Calculated properties

## Co1 Ni4 Si3 Y2 (P$\bar{4}$m2), ε = +2% along [100], all other strain components zero
PBEsol results
magnetic moment per atom: 0.21 Bohr magnetons per atom